Cu2SbS4 in P-3m1 was studied in PBEsol, where its density ρ equals 4.63 g/cc and its Fermi-level density of states equals 0.39 per eV per atom.
Within r²SCAN, Sn4Co4Pa3Th in I-42m, No. 121 is found to have a density ρ of 10.43 g/cc, a formation energy ΔE_cp relative to the most competing phases of 11 meV per atom, an E_coh of 5.14 eV/atom and a Fermi-level density of states of 0.75 per eV per atom.
Within PBEsol, Na2Au2Sn in R-3m is found to have a density ρ of 9.23 g/cc and a Fermi-level density of states of 0.29 per eV per atom.
ScYB4 in Pmmm, No. 47 was studied in r²SCAN, where its density ρ equals 4.40 g/cc, its formation energy ΔE_cp relative to the most competing phases equals 30 meV per atom, its E_coh equals 6.22 eV/atom and its Fermi-level density of states equals 0.30 per eV per atom.
Within r²SCAN, Ir2Y3 in R-3, No. 148 is found to have a density ρ of 9.23 g/cc, a formation energy ΔE_cp relative to the most competing phases of 20 meV per atom, an E_coh of 6.15 eV/atom and a Fermi-level density of states of 0.54 per eV per atom.
Ru3Th7 in P63mc, No. 186 was studied in r²SCAN, where its density ρ equals 11.81 g/cc, its formation energy ΔE_cp relative to the most competing phases equals -52 meV per atom, its E_coh equals 6.47 eV/atom and its Fermi-level density of states equals 0.91 per eV per atom.
Within optB86b-vdW, CdI2 in Pmma, No. 51 is found to have a density ρ of 5.58 g/cc and a formation energy ΔE_cp relative to the most competing phases of 28 meV per atom. In the lab, CdI2 (α) shows a density of 5.67 g/cm³.
Within r²SCAN, BeHSCl in Cc, No. 9 is found to have a density ρ of 1.89 g/cc.